Computed values

We ran rev-vdW-DF2 on AlCl3* + RhCl3* → AlCl4* + RhCl2* on RhAl(110) (Al/Rh termination) (remark: close to its periodic image, so may depend on the cell's size; an earlier saddle may be higher; further bonds break past the saddle) and found that its rhodium-chlorine distance in the activated complex (bond being broken) is 3.34 Å, its dTS(Al-Cl), forming bond is 2.51 Å, its absolute value of the transition-state imaginary frequency, frozen slab is 58 1/cm, its net QTAIM charge on the adsorbate in the transition state is -1.99 e and its zero-point energy contribution to the forward activation barrier is 0.00 eV.
When the formation of Rh(CO)2* and SiClI3* from RhCl(CO)2* and SiI3* on the Si-terminated (011) facet of MnP-type RhSi (b < a < c setting) is calculated with rev-vdW-DF2 (remark: a reactant or product has no intact minimum; further bonds break past the saddle), the rhodium-chlorine distance in the activated complex (bond being broken) is 2.83 Å, the dTS(Cl-Si), forming bond is 2.58 Å, the absolute value of the transition-state imaginary frequency, frozen slab is 113 1/cm and the net QTAIM charge on the adsorbate in the transition state is -1.00 e.
We ran rev-vdW-DF2 on the decomposition of surface-bound RhCl(CO) to surface-bound Rh(CO) and chlorine adatom on Rh(211) and found that its rhodium-chlorine distance in the activated complex (bond being broken) is 2.56 Å, its absolute value of the transition-state imaginary frequency, frozen slab is 36 1/cm, its net QTAIM charge on the adsorbate in the transition state is -0.33 e and its zero-point energy contribution to the forward activation barrier is 0.00 eV.